Simulation summary

HfCl4 adsorbed on a full inhibitor layer of aniline (bound by aniline → C6H6N* + ½ H2; 2.4 per nm²) on clean Ta(110) (A = 1.23 nm² per cell) was studied in optB88-vdW//r2SCAN+rVV10 (remark: not checked against measurements), where its molecular ΔE_ads (negative for binding) equals -0.91 eV.
Within optB88-vdW//r2SCAN+rVV10, HfCl4 adsorbed on a full inhibitor layer of aniline (bound by aniline → C6H6N* + ½ H2; 4.0 per nm²) on Ru(0001)-(2×2)-O (0.25 ML, hcp sites) (A = 1.76 nm² per cell) (remark: not checked against measurements) is found to have a molecular ΔE_ads (negative for binding) of -0.50 eV.
Within r2SCAN+rVV10, Mo(CO)6 adsorbed on a full inhibitor layer of butanal (bound by butanal → C4H7O* + ½ H2; 5.6 per nm²) on bare TiN(100) (1.78 nm² cell) (remark: not checked against measurements) is found to have a molecular ΔE_ads (negative for binding) of -0.56 eV.
Within rev-vdW-DF2//r2SCAN+rVV10, tetrakis(dimethylamido)hafnium adsorbed on a full inhibitor layer of butylphosphonic acid (bound by BuPO3H2 + OH* → PC4H10O3* + H2O; 1.4 per nm²), less one molecule per cell, on a-WO3 surface (4.1 OH nm⁻²) representing the native oxide of tungsten (A = 1.46 nm² per cell) (remark: not checked against measurements; one patch of a glass that a learned potential made) is found to have a molecular ΔE_ads (negative for binding) of -1.33 eV.